First-principles data

Compound	Space group	System	Functional	Result
SiGe₄C	No. 156	+0.75% uniaxial strain along [1-100]	HSE06	lowest zone-centre optic mode frequency (negative when imaginary) 68.72 cm^-1
NbRuMo₂	No. 216	-	PBEsol	lowest zone-centre optic mode frequency (negative when imaginary) 112.5 cm^-1
Ti2CoAl8	P4/mmm	-	MACE-MPA-0 (machine-learned potential)	lowest zone-centre optic mode frequency (negative when imaginary) 129.1 cm^-1
Cu3TaSe3Te	R3m	-	r2SCAN	lowest zone-centre optic mode frequency (negative when imaginary) 70.84 cm^-1; average lattice thermal conductivity at room temperature 4.411 W/(m K); lattice contribution to the thermal conductivity normal to the c axis at room temperature 4.288 W/(m K); κph ∥ c at room temperature 4.659 W/(m K); directionally averaged lattice thermal conductivity at room temperature without isotope scattering 4.450 W/(m K)